Computed values

compound	symmetry	system	functional	surface formation energy [J/m2]
Zn<sub>2</sub>MgSe<sub>3</sub>	No. 9	(13-3) facet	DFT (r2SCAN)	0.46